1. RuIr in P-6m2, -1.2% biaxial strain in the (0001) plane: TPSS average DOS within approximately ±0.2 eV of the Fermi level 0.965 states/eV per atom, average band velocity magnitude at E_F 5.199 10⁵ m/s
2. rhombohedral CuZn₄O₅ in R3m, No. 160: DFT (PBE) average DOS within approximately ±0.2 eV of the Fermi level 0.331 states/eV per atom, degree of spin polarisation around E_F -37.76 %, max. atomic spin moment m_s 0.296 μB
3. cubic Pd in Fm3̄m, No. 225: revTPSS average DOS within approximately ±0.2 eV of the Fermi level 2.075 states/eV per atom, average band velocity magnitude at E_F 2.966 10⁵ m/s, G_Hill 53.84 GPa, polycrystalline Young's modulus (Hill) 148.6 GPa, elastic tensor component C11 246.4 GPa, elastic tensor component C12 186.6 GPa; vs experiment: shear modulus 44.1 GPa (polycrystal, 293 K), Young's modulus 117 GPa (cold worked), C11 234 GPa, C12 176.04 GPa (fcc, single crystal, 300 K, adiabatic)
4. tetragonal Y₃Si₂F in P4̄m2, No. 115: DFT (PBEsol) average DOS within approximately ±0.2 eV of the Fermi level 0.774 states/eV per atom
5. tetrataenite (FeNi): LAK average DOS within approximately ±0.2 eV of the Fermi level 0.678 states/eV per atom, average band velocity magnitude at E_F 4.514 10⁵ m/s, degree of spin polarisation around E_F -65.81 %, max. atomic spin moment m_s 3.095 μB; vs experiment: Fe0.5Ni0.5 (alloy, Fm-3m): ordered moment 2.54 μB (single crystal, for Fe, 300 K, disordered, neutron scattering)
6. rhombohedral Bi₄TeSe₃ in R3̄m, No. 166, -1% biaxial strain in the (0001) plane: DFT (PBEsol) average DOS within approximately ±0.2 eV of the Fermi level 0.543 states/eV per atom, total energy per atom referenced to zero strain 1.581 meV/atom, average of the two in-plane principal stresses (tension taken as positive) -0.867 GPa
7. orthorhombic CuS₂ in Pnnm, No. 58, +1% uniaxial strain along [100]: revPBE average DOS within approximately ±0.2 eV of the Fermi level 0.470 states/eV per atom, total energy per atom referenced to zero strain 0.469 meV/atom, stress along the uniaxial loading direction (positive for tension) 0.866 GPa
8. tetragonal Mo₅As₄ in I4/m, No. 87, +3.38% shear strain between [100] and [001]: DFT (PBE) average DOS within approximately ±0.2 eV of the Fermi level 0.464 states/eV per atom
9. orthorhombic TaNb₃P₄ in Pmm2, No. 25: DFT (PBEsol) (remark: doubtful) average DOS within approximately ±0.2 eV of the Fermi level 0.114 states/eV per atom
10. beta-MnB, spins alternating (010) planes: DFT (PBE) average DOS within approximately ±0.2 eV of the Fermi level 0.909 states/eV per atom, max. atomic spin moment m_s 1.281 μB
11. hexagonal LiCu₅ in P6/mmm, No. 191: DFT (PBE) average DOS within approximately ±0.2 eV of the Fermi level 0.304 states/eV per atom
12. tetragonal Ta₄VN₅ in I4/m, No. 87: DFT-LDA average DOS within approximately ±0.2 eV of the Fermi level 0.491 states/eV per atom, degree of spin polarisation around E_F 27.77 %, max. atomic spin moment m_s 1.211 μB
13. cubic NaLaRu₂O₆ in Fm3̄m, No. 225: DFT (PBEsol) average DOS within approximately ±0.2 eV of the Fermi level 0.619 states/eV per atom, degree of spin polarisation around E_F 10.88 %, max. atomic spin moment m_s 0.753 μB
14. rhombohedral Hf₂Nb₂CrN₅ in R3m, No. 160, -4.5% biaxial strain in the (0001) plane, other dimensions held: DFT (PBEsol) average DOS within approximately ±0.2 eV of the Fermi level 0.308 states/eV per atom, max. atomic spin moment m_s 1.940 μB, total energy per atom referenced to zero strain 104.1 meV/atom, average of the two in-plane principal stresses (tension taken as positive) -39.14 GPa
15. Cd4NiSe5 in R3m, at 2 GPa: DFT (PBEsol) average DOS within approximately ±0.2 eV of the Fermi level 0.260 states/eV per atom, degree of spin polarisation around E_F 0.29 %, max. atomic spin moment m_s 0.580 μB
16. hexagonal WVS₂Te₂ in P6̄m2, No. 187, on the lattice of WMoS2Te2: PBE+D3(BJ) average DOS within approximately ±0.2 eV of the Fermi level 0.392 states/eV per atom, degree of spin polarisation around E_F -38.98 %, max. atomic spin moment m_s 0.699 μB
17. monoclinic FeCo₂Pt in P2/m, No. 10, +3.38% shear strain between [010] and [100]: DFT (PBEsol) average DOS within approximately ±0.2 eV of the Fermi level 0.916 states/eV per atom, average band velocity magnitude at E_F 2.955 10⁵ m/s, degree of spin polarisation around E_F -59.78 %, max. atomic spin moment m_s 2.660 μB, total energy per atom referenced to zero strain 5.499 meV/atom, shearing stress 4.283 GPa
18. TiNi2Ag in Fm-3m: DFT (PBEsol) average DOS within approximately ±0.2 eV of the Fermi level 0.938 states/eV per atom, average band velocity magnitude at E_F 3.395 10⁵ m/s
19. monoclinic AgS in C2/c, No. 15, -2.4% biaxial strain in the (001) plane: LAK average DOS within approximately ±0.2 eV of the Fermi level 0.363 states/eV per atom, average band velocity magnitude at E_F 5.724 10⁵ m/s
20. MgCdZn2O4 in P4mm: rev-vdW-DF2 average DOS within approximately ±0.2 eV of the Fermi level 0.073 states/eV per atom
21. trigonal Nb₂SSe₂Te in P3m1, No. 156, -0.5% biaxial strain in the (0001) plane: optB88-vdW average DOS within approximately ±0.2 eV of the Fermi level 1.022 states/eV per atom, total energy per atom referenced to zero strain 0.602 meV/atom, average of the two in-plane principal stresses (tension taken as positive) -0.882 GPa
22. orthorhombic FePdB₂ in Amm2, No. 38: r2SCAN meta-GGA average DOS within approximately ±0.2 eV of the Fermi level 0.384 states/eV per atom, average band velocity magnitude at E_F 3.568 10⁵ m/s, degree of spin polarisation around E_F -37.74 %, max. atomic spin moment m_s 2.026 μB
23. Au2In in Amm2, -1.5% biaxial strain in the (001) plane: optB88-vdW average DOS within approximately ±0.2 eV of the Fermi level 0.261 states/eV per atom
24. trigonal GeMo₃C₃Sn in P3m1, No. 156, at 20 GPa: DFT (PBE) average DOS within approximately ±0.2 eV of the Fermi level 0.535 states/eV per atom
25. trigonal InGaBAs₃ in P3m1, No. 156: RPBE average DOS within approximately ±0.2 eV of the Fermi level 0.050 states/eV per atom
26. hexagonal Cu₆CTe in P6̄m2, No. 187: PBE+rVV10L average DOS within approximately ±0.2 eV of the Fermi level 0.193 states/eV per atom
27. TiMo3N4 in P2/m, -2.4% biaxial strain in the (100) plane, other dimensions held: r2SCAN meta-GGA average DOS within approximately ±0.2 eV of the Fermi level 0.406 states/eV per atom, total energy per atom referenced to zero strain 33.91 meV/atom, average of the two in-plane principal stresses (tension taken as positive) -23.80 GPa
28. Pt2Cu3Al3 in P-6m2: r2SCAN meta-GGA average DOS within approximately ±0.2 eV of the Fermi level 0.435 states/eV per atom
29. trigonal AuTlAsCl in P3m1, No. 156, at 2 GPa: DFT-LDA average DOS within approximately ±0.2 eV of the Fermi level 0.627 states/eV per atom
30. Co3NiCu in R3m: DFT (PBE) average DOS within approximately ±0.2 eV of the Fermi level 0.898 states/eV per atom, degree of spin polarisation around E_F -64.84 %, max. atomic spin moment m_s 1.619 μB
31. rhombohedral Zn₂SbBr in R3̄m, No. 166: DFT (PBE) average DOS within approximately ±0.2 eV of the Fermi level 0.285 states/eV per atom, average band velocity magnitude at E_F 7.745 10⁵ m/s
32. hexagonal CaCdGe in P6̄2m, No. 189, on the lattice of CaCdSn: WC average DOS within approximately ±0.2 eV of the Fermi level 0.172 states/eV per atom